Simulation summary

Within PET-OMAD-S (machine-learned potential), Zr4AlGa in I422 is found to have a lowest ω_opt(Γ) (< 0 if imaginary) of 88.26 1/cm.

Within DFT-r2SCAN, YSH in P63/mmc (-2% biaxial strain in the (11-20) plane) is found to have a lowest ω_opt(Γ) (< 0 if imaginary) of 130.9 1/cm.

ScGaAlN3 (scandium gallium aluminum nitride) in Imm2 (at 7.5 GPa) was studied in DFT-PBEsol, where its lowest ω_opt(Γ) (< 0 if imaginary) equals 177.5 1/cm, its orientation-averaged phonon thermal conductivity at 300 K equals 12.40 W/(m·K) and its direction-averaged lattice contribution to the thermal conductivity at 300 K with every element isotopically pure equals 12.44 W/(m·K).

Hg2Zn2SeTe3 in P3m1 was studied in DFT-PBEsol, where its lowest ω_opt(Γ) (< 0 if imaginary) equals 20.44 1/cm.

Within PET-MAD-S 1.6 (machine-learned potential), Cs2MgPbCl6 (cesium magnesium lead chloride) in Fm-3m is found to have a lowest ω_opt(Γ) (< 0 if imaginary) of -32.31 1/cm.

Within PET-MAD-S 1.6 (machine-learned potential), CaRhN (calcium rhodium nitride) in P4/mmm is found to have a lowest ω_opt(Γ) (< 0 if imaginary) of 157.5 1/cm.

Within DFT-PBEsol, intermetallic MnCuGa in P63/mmc is found to have a lowest ω_opt(Γ) (< 0 if imaginary) of 66.92 1/cm.

Within EAM (force field), intermetallic Ti2AuNiAl2 in P-6m2 is found to have a lowest ω_opt(Γ) (< 0 if imaginary) of -34.95 1/cm.

Within DFT-PBEsol, Al2BiSbTe4 in P2/m (at 2 GPa) is found to have a lowest ω_opt(Γ) (< 0 if imaginary) of -35.82 1/cm.

Within DFT-HSE06, Zn4CdSe4Te in Imm2 (at 0.5 GPa) is found to have a lowest ω_opt(Γ) (< 0 if imaginary) of 37.50 1/cm.

intermetallic Ti5Ru3 in P4/mmm was studied in DFT-HSE06, where its lowest ω_opt(Γ) (< 0 if imaginary) equals 89.47 1/cm.

Within N12, CaKBN2 in I-4m2 is found to have a lowest ω_opt(Γ) (< 0 if imaginary) of 68.07 1/cm, an average electronic part of the relative permittivity of 2.967 and an orientationally averaged refractive index in the long-wavelength limit of 1.723.

Within DFT-PBEsol, Tl2LaAcSe2S2 in P2/m (+0.75% shear strain between [010] and [100]) is found to have a lowest ω_opt(Γ) (< 0 if imaginary) of 18.62 1/cm, an average electronic part of the relative permittivity of 7.474 and an orientationally averaged refractive index in the long-wavelength limit of 2.734.

Within PET-OMat-S (machine-learned potential), Cd2Hg2ZnTe5 in Imm2 is found to have a lowest ω_opt(Γ) (< 0 if imaginary) of 22.52 1/cm, an orientation-averaged phonon thermal conductivity at 300 K of 1.351 W/(m·K) and a direction-averaged lattice contribution to the thermal conductivity at 300 K with every element isotopically pure of 1.359 W/(m·K).

SrRuO3 (strontium ruthenium oxide) in Imma was studied in DFT-PBEsol, where its lowest ω_opt(Γ) (< 0 if imaginary) equals 85.28 1/cm.

PtCd5 in P-6m2 was studied in PET-OMat-S (machine-learned potential), where its lowest ω_opt(Γ) (< 0 if imaginary) equals 21.59 1/cm.